Computed values

Cu$_2$NiLa(11-20) surface [#160], 8.2 Å thick film / vdW-DF3-opt1 / density of states within about 0.2 eV of the Fermi energy 0.649 states/eV per atom
Cu$_2$Ni$_2$Ru(11-20) surface [#166], 7.7 Å thick film / r²SCAN / density of states within about 0.2 eV of the Fermi energy 1.069 states/eV per atom
SnAg$_4$(110) surface [#87], 4.6 Å thick film / MS-PBEl (remark: doubtful) / density of states within about 0.2 eV of the Fermi energy 0.429 states/eV per atom
CuCo$_4$Ti$_5$ [#123] / r2SCAN+rVV10 / density of states within about 0.2 eV of the Fermi energy 0.646 states/eV per atom / spin polarisation in the vicinity of the Fermi level 42.38 % / maximum local spin moment 1.433 μ_B
Pt2AuCu [P63/mmc], (11-20) surface, 6.9 Å film / PBEsol (remark: doubtful) / density of states within about 0.2 eV of the Fermi energy 0.691 states/eV per atom
Ni$_5$Mn(010) surface [#65], 15.7 Å thick film / HSE06 / density of states within about 0.2 eV of the Fermi energy 0.265 states/eV per atom / spin polarisation in the vicinity of the Fermi level -19.52 % / maximum local spin moment 3.856 μ_B
ZnRhMg, slab model of the (001) surface, thickness t ≈ 14 Å (ordered-cell indices), Ag substitution at the outermost Mg sites / WC / density of states within about 0.2 eV of the Fermi energy 0.370 states/eV per atom
PtCaBa [#129] / WC (remark: doubtful) / density of states within about 0.2 eV of the Fermi energy 0.520 states/eV per atom
V3W3Cr2 [Immm], (010) surface, 4.3 Å film / PBEsol / density of states within about 0.2 eV of the Fermi energy 1.390 states/eV per atom
In$_4$Cu(001) surface [#125], 11.5 Å thick film / SG4 / density of states within about 0.2 eV of the Fermi energy 0.488 states/eV per atom
Rh$_5$FeMg$_4$(101) surface [#123], 9.0 Å thick film / r²SCAN / density of states within about 0.2 eV of the Fermi energy 0.521 states/eV per atom / spin polarisation in the vicinity of the Fermi level -18.50 % / maximum local spin moment 3.474 μ_B
Y$_3$Si(010) surface [#62], 13.6 Å thick film / LDA / density of states within about 0.2 eV of the Fermi energy 1.254 states/eV per atom
Sr2Ca2Mg [I4/mmm], (110) surface, 8.8 Å film / r²SCAN (remark: doubtful) / density of states within about 0.2 eV of the Fermi energy 1.158 states/eV per atom
Ag$_3$Pt, slab model of the (010) surface, around 8 Å thick, {110} surface in the parent cubic setting / PBEsol (remark: doubtful) / density of states within about 0.2 eV of the Fermi energy 0.287 states/eV per atom
NiSrGe$_2$(100) surface [#65], 8.3 Å thick film / WC / density of states within about 0.2 eV of the Fermi energy 0.620 states/eV per atom
Al$_3$CuNi$_2$Y$_3$(10-10) surface [#189], 12.1 Å thick film / r²SCAN / density of states within about 0.2 eV of the Fermi energy 0.725 states/eV per atom